DFT results

YFe2GeP (space group I4mm), Fe_P (q = 0) defect, 25-atom cell, chemical potentials of the pure elements; PBEsol; defect formation energy 3.52 eV